Calculated properties

Within HSE06, an O vacancy with added NH near the interface of orthorhombic HfO2(100) on amorphous SiO2 (0.7 Å into the orthorhombic HfO2 from interface 1) (remark: one site in one model; the passivant doesn't stay bonded at the defect; its depth differs with its charge; this method missed its lab check) is found to have a Fermi contact coupling of 14N at the atom carrying the most spin, charge state +3 of 34.1 MHz.
The germanium–iron complex (Ge_Ga–Fe_Ga) in GaN (ground-state structure at each charge state q) was studied in r2SCAN (remark: its two charges lie on unlike sites or axes; not checked against measurements), where its (+1/0) CTL above the VBM equals 1.96 eV, its ∂(ε(+1/0) − E_VBM)/∂P equals 9 meV/GPa and its rate of change with pressure of EC − ET for the (+1/0) level equals 27 meV/GPa.
Within PBEsol on HSE06 geometries, a Si vacancy (charge -1; spin moment 1 μB; 3.5 Å into the Si0.5Ge0.5 from the interface; nearest its centre are Si at 2.0 Å, Ge at 2.0 Å and Ge at 2.1 Å) in a stack of coherent epitaxial Si₀.₅Ge₀.₅ film on Si(001) (remark: atoms' shifts narrowly missed their lab check; one small model of the interface) is found to have a defect-induced initial-state Ge 2p binding-energy shift averaged over 2 atoms 3.9 Å from the defect center of -0.23 eV and a defect-induced initial-state Ge 2p core-level shift for one atom 4.4 Å from the defect center of -0.20 eV.
Within ωB97M-V//ωB97X-D3(BJ), the gas-phase reaction Si(CH3)3(OCH3) + SiCl(OSiH3)3 → SiCl(CH3)3 + Si(OCH3)(OSiH3)3 (second reactant: a molecular model of a chloride; surface modeled: silica) (remark: not checked against measurements; part of the path wasn't followed, so the barrier may be higher; a lower saddle may exist) is found to have a ΔH‡(298 K) relative to separated reactants on the singlet surface of 92.3 kJ/mol.
Technetium on the zirconium site (Tc_Zr) in monoclinic ZrO₂ (total spin moment of 1 μB in the -4 charge state and 0 μB in the -5 charge state) was studied in r2SCAN (remark: one charge is never the lowest (negative U); such values missed their lab check), where its E_rel (q = -4, from the q = -5 geometry) equals 0.72 eV, its Huang–Rhys factor on the q = -4 potential energy surface, starting from the q = -5 structure equals 17, its effective phonon frequency ħΩ for charge state -4 in the -4/-5 configuration coordinate diagram equals 33 meV, its E_rel (q = -5, from the q = -4 geometry) equals 0.65 eV, its Huang–Rhys factor on the q = -5 potential energy surface, starting from the q = -4 structure equals 15 and its effective phonon frequency ħΩ for charge state -5 in the -4/-5 configuration coordinate diagram equals 32 meV.
the reaction Al(CH3CH(CH2)CH3)2(Cp)* → Al(CH3CH(CH2)CH3)(Cp)* + CH3CH(CH2)CH3* on Al-terminated D023-ZrAl3(110) was studied in harmonic transition-state theory on rev-vdW-DF2 (remark: this method missed its lab check on barriers), where its log10(k1/s⁻¹), forward step, T = 200 °C equals 11.2, its log10(k1/s⁻¹), forward step, T = 300 °C equals 11.4, its log10(k1/s⁻¹), forward step, T = 400 °C equals 11.6, its log10 of the reverse rate constant in s⁻¹ at 300 °C, per site at unit coverages equals 6.8 and its log10 of the reaction probability per gas-surface collision at 300 °C equals 0.0.
The etch step (*Si)(*SiH)2Si• + BCl3(g) → (*Si)(*SiH)2SiCl + BCl2(g) (the dangling bond taking Cl from BCl3) on Si(110) surface with each topmost Si atom bonded to one H atom (1.25 nm² surface cell) was studied in r2SCAN+rVV10 (remark: its k-points omit Γ, so the gap may be too wide), where its slab LUMO energy vs. vacuum after reaction, with any gas-phase product removed equals -3.39 eV.
Nb(N(CH₃)₂)5 + Si₂H₆ → Nb(N(CH₃)₂)4(SiH₃) + SiH₃N(CH₃)₂ (silylation, gas phase) was studied in ωB97M-V//ωB97X-D3(BJ) (remark: not checked against measurements), where its ΔH‡(298 K) relative to separated reactants on the singlet surface equals 102.4 kJ/mol.
Within r2SCAN+rVV10, SiMe3Cl adsorbed on Pt(111), with a quarter layer of O in fcc hollows (2×2) (undissociated, 0.94 molecules/nm²) (remark: at best metastable, as a reacted form is lower in r2SCAN+rVV10) is found to have a total Bader charge summed over the adsorbate atoms, net of nuclear charge of 0.13 e and a ΔWF on adsorption of -1.16 eV.
Within r2SCAN+rVV10, a Mo atom (in Cl3Mo; bonded to 3 Cl, and to 3 Ir of the surface) of the adsorbed product of the step MoCl4* → MoCl3* + Cl* (earlier: MoCl5 dissociates at its bond to Cl) on bare Ir(111) slab (adsorbed at an areal density of 0.98/nm²) (remark: the product may have lower forms) is found to have a shortest Mo–Cl bond length of 2.34 Å, a distance from Mo to its farthest bonded Cl neighbor of 2.43 Å, a shortest Mo–Ir bond length to the surface of 2.38 Å, a maximum Mo–Ir bond distance to the substrate of 3.02 Å and a height relative to the topmost heavy atom of the surface before adsorption of 2.1 Å.
An H atom (neighbours Ga at 1.55 Å (which has 3 O), Ga at 2.13 Å (4 O); nearest O at 2.48 and 2.81 Å) at an O vacancy holding one H (charge +1; as H on metal; the missing O was bonded to 3 Ga; nearest metals Ga at 1.8 Å, Ga at 2.3 Å, Ga at 3.1 Å, Zn at 3.1 Å and Ga at 3.5 Å) in amorphous Ga-Zn-O with Ga:Zn = 5:1 was studied in LAK on r2SCAN geometries (remark: such values missed their lab check, which had only other elements; a learned potential made the glass), where its NQCC C_Q for ²H equals 0.081 MHz and its ηQ equals 0.21.
Within TASK, the B_Si–H complex near the Si(001)/SiO₂ interface (distance from interface 1 into the Si: 7.8 Å) (remark: one site in one model; shallow levels aren't counted) is found to have a stable charge state throughout the Si band gap of 0.00 e.
Within PBEsol ΔSCF on HSE06 geometries, a C atom (bonded to 4 Si at 1.79 to 1.86 Å; 2.7 Å from the defect's centre; 1.6 Å into the 4H-SiC from the interface at the Si face (0001) of 4H-SiC) at interstitial H (charge 0; spin moment 1 μB; 1.1 Å into the amorphous SiO2 from the interface at the Si face (0001) of 4H-SiC) in a stack of nitrided SiO2 on the polar faces of 4H-SiC (remark: atoms' shifts narrowly missed their lab check; one small model of the interface) is found to have a ΔE_init(C 1s) relative to the mean binding energy inside defect-free 4H-SiC of -0.78 eV and a final-state contribution to the C 1s core-level shift relative to the mean line inside defect-free 4H-SiC of 0.10 eV.
Within r2SCAN, Ni on Al's site in ScAl [Pm-3m] is found to have a Bader charge on Ni of -1.50 e, a local magnetic moment on Ni of 0.83 μB, a trace of the relaxation volume tensor of -5.5 Å³, a shortest nickel-scandium distance of 2.84 Å and a shortest nickel-aluminum distance of 3.38 Å.
The nitrogen–silver complex (N_O–Ag_Zn) in ZnO (charge 0, spin 1, about C1 symmetry, nucleus: N with 3 Zn at 1.97 to 2.08 Å and 1 Ag at 2.02 Å, part of the defect and with the most spin) was studied in DD-PBE0 on HSE06 geometries (remark: the ground state is unsure), where its isotropic part of the nitrogen-14 hyperfine tensor equals 15.9 MHz, its ¹⁴N anisotropic hyperfine constant b (A∥ = a + 2b) equals -12.9 MHz, its ¹⁴N nuclear quadrupole coupling constant equals -4.51 MHz and its atomic spin population (Voronoi partitioning) equals 1.024 electrons.
Within r2SCAN+rVV10, B1-phase Zn₀.₆₇Mg₀.₃₃O with Y occupying 12.5% of the cation sites and 6.25% of the cation sites vacant for charge compensation (fully relaxed, single Zn₂₃Mg₁₆Y₆O₄₈ SQS) is found to have a mean Zn charge state from Bader partitioning, positive for electron loss of 1.31 e, a mean Mg charge state from Bader partitioning, positive for electron loss of 1.75 e, a mean Y charge state from Bader partitioning, positive for electron loss of 2.17 e and a mean O charge state from Bader partitioning, positive for electron loss of -1.48 e.